clean W(110) surface, surface W atom (bonded to H and 10 W; level with the adsorbate-free surface's top heavy atom; one of 7 alike) beside the adsorbed product of the step SiH2* → SiH* + H* (earlier: SiH4 dissociates at its bond to H, then the fragment gives H to the face), coverage 0.88 per nm²
functional: RPBE ΔSCF on r²SCAN+rVV10 geometries
remark: its lab check passed, but had no case like this; the product may have lower forms
BE(W 4f7/2) relative to the Fermi edge with single-line experimental calibration: 31.21 eV
W 4f7/2 core-level shift with respect to the substrate line: -0.18 eV